[r2SCAN meta-GGA] Mg3Ni2Al [Fd-3m]: interband imaginary permittivity ε″ at 0.5 eV = 58, interband imaginary permittivity ε″ at 0.75 eV = 26, interband imaginary permittivity ε″ at 1 eV = 23, interband imaginary permittivity ε″ at 1.25 eV = 26, interband imaginary permittivity ε″ at 1.5 eV = 28, interband imaginary permittivity ε″ at 2 eV = 28
[r2SCAN meta-GGA] GaWHf [Pmmn]: interband imaginary permittivity ε″ at 3 eV = 17, interband imaginary permittivity ε″ at 5 eV = 8.5
[r2SCAN meta-GGA] SrCuSi3 [I4mm]: interband imaginary permittivity ε″ at 3 eV = 18, interband imaginary permittivity ε″ at 5 eV = 8.0
[r2SCAN meta-GGA] Pd9Mg2Y [P4/mmm]: interband imaginary permittivity ε″ at 0.5 eV = 63, interband imaginary permittivity ε″ at 0.75 eV = 34, interband imaginary permittivity ε″ at 1 eV = 21, interband imaginary permittivity ε″ at 1.25 eV = 18, interband imaginary permittivity ε″ at 1.5 eV = 17, interband imaginary permittivity ε″ at 2 eV = 18
[r2SCAN meta-GGA] AlV [Cmmm]: interband imaginary permittivity ε″ at 3 eV = 19, interband imaginary permittivity ε″ at 5 eV = 7.9
[r2SCAN meta-GGA] PtCaGe [P21/c]: interband imaginary permittivity ε″ at 0.5 eV = 19, interband imaginary permittivity ε″ at 0.75 eV = 23, interband imaginary permittivity ε″ at 1 eV = 27, interband imaginary permittivity ε″ at 1.25 eV = 31, interband imaginary permittivity ε″ at 1.5 eV = 28, interband imaginary permittivity ε″ at 2 eV = 17
[r2SCAN meta-GGA] Rh2ScGe [Cmcm]: interband imaginary permittivity ε″ at 3 eV = 12, interband imaginary permittivity ε″ at 5 eV = 11
[r2SCAN meta-GGA] CoTa4Si [P4/mcc]: interband imaginary permittivity ε″ at 3 eV = 21, interband imaginary permittivity ε″ at 5 eV = 12
[r2SCAN meta-GGA] Ga3Mg5Sr2 [P-4m2]: interband imaginary permittivity ε″ at 3 eV = 10, interband imaginary permittivity ε″ at 5 eV = 2.9
[r2SCAN meta-GGA] AgPd3S [Pma2]: interband imaginary permittivity ε″ at 3 eV = 9.3, interband imaginary permittivity ε″ at 5 eV = 6.3
[r2SCAN meta-GGA] Mo5Nb6Ti [Cmmm]: interband imaginary permittivity ε″ at 3 eV = 19, interband imaginary permittivity ε″ at 5 eV = 21
[r2SCAN meta-GGA] Ga5PdSc3 [P-62m]: interband imaginary permittivity ε″ at 3 eV = 17, interband imaginary permittivity ε″ at 5 eV = 10
[r2SCAN meta-GGA] Rh3MgLa2Ge4 [P-4m2]: interband imaginary permittivity ε″ at 0.5 eV = 73, interband imaginary permittivity ε″ at 0.75 eV = 50, interband imaginary permittivity ε″ at 1 eV = 31, interband imaginary permittivity ε″ at 1.25 eV = 24, interband imaginary permittivity ε″ at 1.5 eV = 17, interband imaginary permittivity ε″ at 2 eV = 10
[r2SCAN meta-GGA] Sm2Ni2In [Cmmm]: interband imaginary permittivity ε″ at 0.5 eV = 61, interband imaginary permittivity ε″ at 0.75 eV = 49, interband imaginary permittivity ε″ at 1 eV = 31, interband imaginary permittivity ε″ at 1.25 eV = 27, interband imaginary permittivity ε″ at 1.5 eV = 23, interband imaginary permittivity ε″ at 2 eV = 18
[r2SCAN meta-GGA] Ir3TaTi2 [Pmma]: interband imaginary permittivity ε″ at 0.5 eV = 64, interband imaginary permittivity ε″ at 0.75 eV = 36, interband imaginary permittivity ε″ at 1 eV = 35, interband imaginary permittivity ε″ at 1.25 eV = 29, interband imaginary permittivity ε″ at 1.5 eV = 29, interband imaginary permittivity ε″ at 2 eV = 27
[r2SCAN meta-GGA] Al3Pt2RhZr3 [P-62m]: interband imaginary permittivity ε″ at 0.5 eV = 30, interband imaginary permittivity ε″ at 0.75 eV = 37, interband imaginary permittivity ε″ at 1 eV = 22, interband imaginary permittivity ε″ at 1.25 eV = 20, interband imaginary permittivity ε″ at 1.5 eV = 23, interband imaginary permittivity ε″ at 2 eV = 27